Computed values

We ran PBEsol+SOC on a slab model of the (10$\bar{1}$0) surface of La$_{6}$In$_{2}$Sb (approximately 8 Å thick, indexed in the ordered unit cell, with Ga on the outermost In sites) (remark: doubtful) and found that its DOS near E$_{F}$ (about ±0.2 eV) is 1.519 states/eV per atom. When a (001)-oriented surface of AuAg [Pmma] (10.0-Å-thick slab) is calculated with vdW-DF-cx, the DOS near E$_{F}$ (about ±0.2 eV) is 0.286 states/eV per atom.